Simulation summary

formula  space group  system  method  magnetic moment [μB per atom]
CsKFe4As4  Cmmm  -0.75% uniaxial strain along [100]  GGA-PBE  0.32
VReTe4  #187  at 3 GPa  optB86b-vdW  0.14